crystal; symmetry; system; method; result
IrNi2Ge; P4/mmm, no. 123; -; r2SCAN; "field gradient Vzz (Ir) -23.9 ×10²¹ V/m²; field gradient's asymmetry (Ir) 0.00"
CuAuTeSe3; P21/m; holes; HSE06 with spin–orbit coupling; Seebeck coefficient at 300 K (doping 1e+21 per cm³) 45 μV/K
Au6MnHf; C2/m, no. 12; -; r2SCAN with spin–orbit coupling; "magnetic anisotropy constant 0.16 MJ/m³; magnetic anisotropy energy 0.14 meV per magnetic atom; magnetic anisotropy field 1.1 T"
Sn4AuRh3Ba2; P-4m2, no. 115; 197Au Mössbauer parameters; r2SCAN; "quadrupole splitting (Au) 1.50 mm/s; field gradient Vzz (Au) 14.2 ×10²¹ V/m²; field gradient's asymmetry (Au) 0.00"